Simulation summary

Calculations on the reaction La-O + HF → La-F + H-O of one molecule with one La-O bond in LaAlO₃ in the amorphous state (attack at La 6-fold coordinated by O, leaving O 3-fold coordinated by La at 118° and 127° to the reacting bond, one 2.22 Å bond chosen for low product energy) with PBE0-D3(BJ) on r²SCAN+rVV10 geometries (remark: a learned potential made the glass) yield a theoretical gap of the cell at Γ (before the molecule comes) of 6.00 eV.
Calculations on the reaction Si-Si + H2 → Si-H + H-Si of one molecule with one Si-Si bond in hydrogenated a-Si containing 10 atomic percent hydrogen (represented by H₁₂Si₁₀₈) (one site selected for a low TS, d(Si–Si) = 2.37 Å, neighbors: 4 Si (attacked atom), 4 Si (leaving atom), angles to the bond at the leaving atom = 84°, 121°, 131°) with PBE0-D3(BJ) on r²SCAN+rVV10 geometries (remark: a learned potential made the glass; the highest of 2 saddles; a higher saddle may lie on the way) yield a theoretical gap of the cell at Γ (at the transition state) of 1.72 eV.
Calculations on the reaction Si-O + HBr → Si-Br + H-O of one molecule with one Si-O bond in Si₂N₂O in the amorphous state (at one 1.63 Å bond selected for low transition-state and product energies, attacked Si coordinated by 3 O and 1 N, leaving O by 2 Si, Si–O–Si angle 120°) with PBE0-D3(BJ) on r²SCAN+rVV10 geometries (remark: a learned potential made the glass; the attacked bond doesn't fully break) yield a theoretical gap of the cell at Γ (at the transition state) of 5.57 eV and a theoretical gap of the cell at Γ (in the product) of 5.98 eV.
With PBE0-D3(BJ) on r²SCAN+rVV10 geometries, we obtain for the reaction Al-O + HF → Al-F + H-O of one molecule with one Al-O bond in amorphous Zr2Al2O7 (at one 1.84 Å bond picked for a low transition state, with the attacked Al bonded to 5 O, and the leaving O to 2 Al and 1 Zr at angles of 99° and 106° to the bond) (remark: a learned potential made the glass; the molecule falls apart with no barrier; the attacked bond doesn't fully break) a theoretical gap of the cell at Γ (in the product) of 6.35 eV.
With PBE0-D3(BJ) on r²SCAN+rVV10 geometries, we obtain for the reaction Ge-O + H2O → Ge-OH + H-O of one molecule with one Ge-O bond in GeO₂ in the amorphous state (site selected as typical, Ge–O distance 1.75 Å, first shell of 4 O for the attacked Ge and 2 Ge for the leaving O, Ge–O–Ge = 132°) (remark: a learned potential made the glass) a theoretical gap of the cell at Γ (before the molecule comes) of 5.89 eV and a theoretical gap of the cell at Γ (with the molecule beside it, before it reacts) of 5.46 eV.
With PBE0-D3(BJ) on r²SCAN+rVV10 geometries, we obtain for the reaction B-O + HCl → B-Cl + H-O of one molecule with one B-O bond in BPSG dielectric containing three boron and two phosphorus atoms per 14 silicon atoms (represented by Si₂₈B₆P₄O₇₅) (single site chosen for a low-energy product: bond length 1.35 Å, B under attack bound to 3 O, departing O bound to 1 B and 1 Si with a bond angle of 134°) (remark: the glass is a bond-switching model) a theoretical gap of the cell at Γ (before the molecule comes) of 7.73 eV and a theoretical gap of the cell at Γ (with the molecule beside it, before it reacts) of 7.78 eV.
Calculations on the reaction Al-O + HF → Al-F + H-O of one molecule with one Al-O bond in Al₂SiO₅ in the amorphous state (at one 1.72 Å bond selected for a low transition-state energy, attacked Al coordinated by 4 O, leaving O by 1 Si and 1 Al, Al–O–Si angle 121°) with r²SCAN+rVV10 (remark: a learned potential made the glass) yield a theoretical gap of the cell at Γ (before the molecule comes) of 4.51 eV and a theoretical gap of the cell at Γ (with the molecule beside it, before it reacts) of 4.55 eV.
Calculations on the reaction Si-Si + H2O → Si-OH + H-Si of one molecule with one Si-Si bond in silicon-rich amorphous SiN:H containing 13 at.% hydrogen (modeled as Si₅₂N₅₆H₁₆) (representative site, bond length 2.58 Å, first shell of attacked Si: 3 N + 1 Si, first shell of leaving Si: 3 N + 1 Si at 100°, 117°, 123° to the bond) with PBE0-D3(BJ) on r²SCAN+rVV10 geometries (remark: the glass is a bond-switching model; the highest of 2 saddles) yield a theoretical gap of the cell at Γ (at the transition state) of 3.90 eV.